hybrid DFT (HSE06) predicts that O$_6$RuSr$_2$Zr in #87 has a net magnetic moment of 0.20 μB per atom.
hybrid DFT (HSE06) gives F$_4$MgNi in #65 a largest spin moment on one atom of 1.796 μB.
DFT (PBE) gives neutral Sn on the Pb site (Sn$_\text{Pb}$) in PbSnTe$_2$ in #2 (simulation box of 32 atoms) a calculated widest gap near the Fermi level of 0.340 eV and a calculated gap between filled and empty levels of 0.340 eV.
LAK gives CuGaS$_2$ in #31 a density of states within about 0.4 eV of the Fermi level of 0.022 states/eV per atom.
revPBE gives the (111) surface of Fe3Ge in Pm-3m (4.1 Å film) a net magnetic moment of 1.72 μB per atom.
DFT (PBEsol) predicts that the (11-20) surface of NiPt in P-6m2 (5.4 Å film) has a net magnetic moment of 0.55 μB per atom.
DFT (PBEsol) gives In replacing Al (In$_\text{Al}$) in AlN (site fraction 1/18) a lattice constant a of 3.135 Å, a lattice constant c of 5.030 Å, a mean distance from the doped site to its 4 nearest neighbours of 2.102 Å and a change in volume per atom of 2.349 %.
BLYP predicts that AuZn in P63/mmc (remark: doubtful: the k-mesh, or the interpolation on it, may be too coarse) has a density of states within about 0.4 eV of the Fermi level of 0.280 states/eV per atom.